Calculated properties

formula, space group, theory, calculated band gap in GLLB-SC [eV]
dolomite-type BaTi(BO3)2, R-3, GLLB-SC, 4.75